{"formula": "adsorbate-free W(110) against non-crystalline Si3N4 with 4.3 NH2 and 4.3 NH per square nanometre", "case": "initial uptake of bis(tert-butylimido)bis(dimethylamido)molybdenum after the inhibitor 3-hexyne (100 Pa; a full layer wherever it stays), precursor at 10 Pa", "xc": "transition-state theory on optB88-vdW//r²SCAN+rVV10 (no better than guessing on published processes)", "remark": "r2SCAN+rVV10 missed its lab check on sticking probabilities; first steps on ideal surfaces, not a film's selectivity; one patch of a glass that a learned potential made; the limits are for a further step that takes 1 s or no time; the slab has a lower form; this approach missed its lab check on selectivity; uptake on W(110) is rough", "lower limit of log10 of the uptake rate on W(110) over that on Si3N4 (150 °C)": -48.0, "lower limit of log10 of the uptake rate on W(110) over that on Si3N4 (250 °C)": -41.6, "lower limit of log10 of the uptake rate on W(110) over that on Si3N4 (350 °C)": -37.2, "upper limit of log10 of the uptake rate on W(110) over that on Si3N4 (150 °C)": -44.3, "upper limit of log10 of the uptake rate on W(110) over that on Si3N4 (250 °C)": -36.1, "upper limit of log10 of the uptake rate on W(110) over that on Si3N4 (350 °C)": -30.6}